First-principles data

r2SCAN shifted to the HSE06 gap predicts that rhombohedral Cr₂PbK₂O₈ (space group R-3m, No. 166) has a n(E ⊥ c) at 589 nm of 2.21 and a refractive index at 589 nm for light polarized along c of 2.12.
r2SCAN+U predicts that triclinic Cu₃Cr₄P₆O₂₄ (space group P-1, No. 2) has an occupation n_3d per Cu atom of 9.2, a normalized first moment of the occupied Cu 3d projected density of states about the VBM of -3.96 eV, an occupation n_3d per Cr atom of 4.0, a normalized first moment of the occupied Cr 3d projected density of states about the VBM of -2.50 eV, an occupation n_3p per P atom of 1.0 and a normalized first moment of the occupied P 3p projected density of states about the VBM of -6.05 eV.
r2SCAN+rVV10 gives K3AcNp2Se6 (space group C2/m) a CBM effective mass of 0.61 m_e.
DFT (r2SCAN) predicts that monoclinic Ir₂Ni₂Co₃ (space group C2/m, No. 12) has an unsigned on-site spin magnetic moment (Co, w/ SOC) of 2.06 μ_B, an unsigned on-site spin magnetic moment (Ni, w/ SOC) of 0.80 μ_B, an unsigned on-site spin magnetic moment (Ir, w/ SOC) of 0.82 μ_B and a net μ_spin (SOC) of 9.01 μB per formula unit.
DFT (r2SCAN) predicts that the 193Ir Mössbauer resonance in tetragonal Zn₂Ir₄ZrHf (space group P4/mmm, No. 123) has an isomeric shift of iridium referred to Ir metal of -0.13 mm/s.
r2SCAN+rVV10 gives tetragonal C₁₂H₃₆Br₂P₄Tc (space group I-42m, No. 121) a mean atoms-in-molecules (AIM) charge on Tc of 0.69 e, a mean atoms-in-molecules (AIM) charge on C of -0.65 e, a mean atoms-in-molecules (AIM) charge on P of 1.73 e, a mean atoms-in-molecules (AIM) charge on H of 0.04 e and a mean atoms-in-molecules (AIM) charge on Br of -0.60 e.
DFT (r2SCAN) predicts that orthorhombic AuMg₂Sr (space group Cmcm, No. 63) has a lightness in the CIE L*a*b* color space of 80, a colour parameter a* of 5, a CIE 1976 b* coordinate of -9 and a chroma in the CIE L*a*b* colour space of 10.
DFT (r2SCAN) gives tetragonal CuTi₂As₃ (space group P-4m2, No. 115) an average atomic basin volume of titanium from Bader analysis of 10.0 Å³, an average atomic basin volume of copper from Bader analysis of 13.2 Å³ and an average atomic basin volume of arsenic from Bader analysis of 21.1 Å³.